Calculated properties

K6FeSb5S12 (C2) by r2SCAN+rVV10 -> ΔEf -0.85 eV atom⁻¹
RhPd2As6 (P21/c) by r2SCAN meta-GGA -> density 7.83 g/cm3, formation energy ΔEcp relative to the most competing phases 10 meV per atom, cohesive energy 3.84 eV atom⁻¹, total density of states (TDOS) at EF 0.05 per eV per atom
Gd3SiO5N (Cmc21) by r2SCAN meta-GGA -> maximum local magnetic moment 6.85 μ_B, magnetization 0.00 T, energy gain of the FM state over the most stable alternative spin configuration -4 meV per magnetic atom
Co4GeC13O13 (P-1), boron substituting for carbon by the study of a defect (r2SCAN+rVV10, along one configuration coordinate) -> Huang-Rhys factor of the defect 3.6, room-temperature linewidth of the acceptor emission band 0.48 eV
In3TaS4 (I-43m) by HSE06 hybrid DFT -> valence band complexity factor Nv*K* from HSE06 6.5, HSE06 hole effective mass along the lightest direction 2.96 m0, HSE06 hole effective mass along the heaviest direction 2.96 m0, minimum vertical separation between the two highest valence bands near the VBM (HSE06) 0.03 eV, assured valence-band Fermi surface complexity factor Nv*K* from HSE06 6.5, assured valence-band density of states effective mass at the HSE06 level 8.72 m0
NiAu3 (Pm-3m) by a learned potential, on a structure that the potential relaxed and DFT didn't -> MLIP-relaxed volume (no DFT relaxation) 15.33 Å3/atom, MLIP formation energy (MLIP-relaxed structure, no DFT relaxation) 0.053 eV atom⁻¹, ML-potential decomposition energy (negative if stable, structure relaxed by the potential and not by DFT) 53 meV per atom
Ag2In2TeS3 (C2) by r2SCAN+rVV10 -> mean atomic volume 26.2 Å3/atom
LiAuO2 (C2/m) by r2SCAN meta-GGA -> mean atomic volume 11.3 Å3/atom
La6GeTe7 (R3) by r2SCAN+rVV10 -> mean atomic volume 31.7 Å3/atom
BaLaZr3Os2SnS (P4/nmm) by r2SCAN meta-GGA -> ΔEf -1.03 eV atom⁻¹
Cs2Sc4O7 (Cmc21) by r2SCAN+rVV10 -> ΔEf -3.33 eV atom⁻¹
CdIn2S4 (Fd-3m) by r2SCAN meta-GGA -> ΔEf -0.81 eV atom⁻¹